DFT results

We ran r2SCAN+rVV10 and r2SCAN on GaSeS (No. 1) (remark: signs depend on the cell's orientation) and found that its piezoelectric strain coefficient (d21) is -2.5 pC/N, its piezoelectric strain coefficient (d22) is -15.0 pC/N, its piezoelectric strain coefficient (d23) is 2.8 pC/N, its piezoelectric strain coefficient (d24) is 3.5 pC/N, its piezoelectric strain coefficient (d25) is 1.7 pC/N and its piezoelectric strain coefficient (d26) is -15.7 pC/N. We ran DFT (r2SCAN) on TTCP (tetracalcium diphosphate monoxide) (remark: signs depend on the cell's orientation) and found that its piezoelectric strain coefficient (d34) is -1.6 pC/N and its piezoelectric strain coefficient (d36) is 1.1 pC/N. When CuCNH2S2 (P212121) is calculated with DFT (r2SCAN) (remark: signs depend on the cell's orientation), the piezoelectric strain coefficient (d14) is -9.4 pC/N, the piezoelectric strain coefficient (d25) is -3.2 pC/N and the piezoelectric strain coefficient (d36) is 0.6 pC/N. When BiGaPd2Hf2 (No. 122) is calculated with DFT (r2SCAN) (remark: signs depend on the cell's orientation), the piezoelectric strain coefficient (d14) is -3.7 pC/N and the piezoelectric strain coefficient (d36) is -2.2 pC/N. When alpha-magnesium silver antimonide is calculated with DFT (r2SCAN) (remark: signs depend on the cell's orientation), the piezoelectric strain coefficient (d15) is 6.0 pC/N and the piezoelectric strain coefficient (d31) is 3.4 pC/N. We ran DFT (r2SCAN) on ZrTi2O6 (P1) (remark: signs depend on the cell's orientation) and found that its piezoelectric strain coefficient (d11) is 1.0 pC/N, its piezoelectric strain coefficient (d12) is -3.8 pC/N, its piezoelectric strain coefficient (d13) is -1.1 pC/N, its piezoelectric strain coefficient (d14) is 2.0 pC/N, its piezoelectric strain coefficient (d15) is 0.6 pC/N and its piezoelectric strain coefficient (d16) is -1.0 pC/N. We ran DFT (r2SCAN) on hemimorphite (Zn4Si2O7(OH)2·H2O) (remark: signs depend on the cell's orientation) and found that its piezoelectric strain coefficient (d15) is 0.0 pC/N, its piezoelectric strain coefficient (d24) is 0.4 pC/N, its piezoelectric strain coefficient (d31) is 2.8 pC/N, its piezoelectric strain coefficient (d32) is 2.3 pC/N and its piezoelectric strain coefficient (d33) is -8.1 pC/N. We ran r2SCAN+U and HSE06 on Cr4OF11 (P1) (remark: signs depend on the cell's orientation) and found that its piezoelectric strain coefficient (d31) is -0.4 pC/N, its piezoelectric strain coefficient (d32) is -0.1 pC/N, its piezoelectric strain coefficient (d33) is -0.1 pC/N, its piezoelectric strain coefficient (d34) is -0.2 pC/N, its piezoelectric strain coefficient (d35) is -0.4 pC/N and its piezoelectric strain coefficient (d36) is -0.5 pC/N.